wurtzite GaN (P63mc), Mn on Ga's site next to interstitial Be, charge +1, Cs symmetry, local vibrational mode: the highest of 7 by r2SCAN -> share of the mode's kinetic energy (on the defect's Be) 0.67, share of the mode's kinetic energy (on an N 1.66 Å from the defect's Be, the higher in share of 2 such) 0.12, share of the mode's kinetic energy (on an N 1.66 Å from the defect's Be, the lower in share of 2 such) 0.12, angle of the motion from the c axis (for the defect's Be) 90 degrees
BN (F-43m), vacancy of B next to interstitial H, charge -1, C1 but nearly C3v symmetry, local vibrational mode: the 2nd highest of 2, a bend or wag of H across its bond to N by r2SCAN (remark: may lie within the host's longitudinal optical band) -> share of the mode's kinetic energy (on the defect's H) 0.77, share of the mode's kinetic energy (on an N 1.04 Å from the defect's H) 0.08, angle of the motion from a ⟨111⟩ direction (for the defect's H) 20 degrees
HZO (HfZrO4) (Pc, No. 7), silicon-vacancy pair (Si(Hf)–V(O)), polar orthorhombic phase, Hf and Zr in alternate (001) planes, charge +2, at a 3-fold site of O, C1 symmetry, local vibrational mode: the highest of 2, mainly a stretch of O-Si by r2SCAN -> share of the mode's kinetic energy (on an O 1.67 Å from the defect's Si) 0.49, share of the mode's kinetic energy (on the defect's Si) 0.28, share of the mode's kinetic energy (on an O 1.70 Å from the defect's Si) 0.03
m-hafnium oxide, lanthanum-hydrogen pair (La(Hf)–H(i)), charge -2, C1 symmetry, local vibrational mode: the highest of 3 by r2SCAN -> share of the mode's kinetic energy (on the defect's H) 0.97